formula & symmetry & case & theory & remark & ionization energy [eV] \\
\hline
InGaSSe & R3m, rhombohedral & 2D sheet, 3-layer stack & PBE+D3 & doubtful & 4.83 \\